Simulation summary

- CoRh2Pd (space group I-4m2): rMS-RPBEl net magnetization 0.74 μ_B/atom
- rhombohedral CrMo2NbO6 (space group No. 146): PBEsol (remark: doubtful) net magnetization 0.06 μ_B/atom
- rhombohedral Zn3FeTa2 (space group No. 166), on the lattice of Zr2FeZn3: PBEsol net magnetization 0.00 μ_B/atom
- orthorhombic AlNi5 (space group No. 65), -4.5% uniaxial strain along [001]: MS-B86bl net magnetization 0.33 μ_B/atom
- hexagonal PbSn2Fe3 (space group No. 187): AM05 net magnetization 1.13 μ_B/atom
- monoclinic MoZrHf2Se8 (space group No. 12): r²SCAN (remark: not the ground state) net magnetization 0.17 μ_B/atom
- rhombohedral Sn2ZnFeO6 (space group No. 146): HSE06 net magnetization 0.40 μ_B/atom
- cubic AgNi3N (space group No. 221), -3% biaxial strain in the (001) plane: LDA net magnetization 0.00 μ_B/atom